Computed values

Task: estimate the r²SCAN result for NbMo2Ge6 (space group C222).
Answer: N_4d(EF) of Nb in states/(eV·Nb atom) 0.81, N_4d(EF) of Mo in states/(eV·Mo atom) 1.02, N_4s(EF) of Ge in states/(eV·Ge atom) 0.029 and N_4p(EF) of Ge in states/(eV·Ge atom) 0.067

Q: What does r2SCAN+U give for Sr3Mn2RhO9 (space group P-3m1)?
A: The N_4d(EF) of Sr in states/(eV·Sr atom) is 0.025, the N_3d(EF) of Mn in states/(eV·Mn atom) is 0.30, the N_4d(EF) of Rh in states/(eV·Rh atom) is 1.38 and the N_2p(EF) of O in states/(eV·O atom) is 0.17.

Q: What does r²SCAN give for MnCo5Zn6 (space group Immm)?
A: The N_3d(EF) of Mn in states/(eV·Mn atom) is 0.35, the N_3d(EF) of Co in states/(eV·Co atom) is 0.57 and the N_3d(EF) of Zn in states/(eV·Zn atom) is 0.012.

Q: What does r²SCAN give for FePd3 (space group Imm2)?
A: The N_3d(EF) of Fe in states/(eV·Fe atom) is 0.61 and the N_4d(EF) of Pd in states/(eV·Pd atom) is 0.33.

Task: estimate the r2SCAN+rVV10 result for TiTa2Te6 (space group C2/m).
Answer: N_3d(EF) of Ti in states/(eV·Ti atom) 0.89, N_5d(EF) of Ta in states/(eV·Ta atom) 1.45, N_5s(EF) of Te in states/(eV·Te atom) 0.007 and N_5p(EF) of Te in states/(eV·Te atom) 0.24

Q: What does r²SCAN give for ZrMnB4 (space group Pbam)?
A: The N_4d(EF) of Zr in states/(eV·Zr atom) is 0.31, the N_3d(EF) of Mn in states/(eV·Mn atom) is 0.82 and the N_2p(EF) of B in states/(eV·B atom) is 0.078.

Task: estimate the r²SCAN result for Mg2Ni3P (space group R-3m).
Answer: N_3d(EF) of Ni in states/(eV·Ni atom) 0.54 and N_3p(EF) of P in states/(eV·P atom) 0.34

Q: What does r²SCAN give for CaY3Ag4 (space group P4/mmm)?
A: The N_3d(EF) of Ca in states/(eV·Ca atom) is 0.46, the N_4d(EF) of Y in states/(eV·Y atom) is 0.88 and the N_4d(EF) of Ag in states/(eV·Ag atom) is 0.054.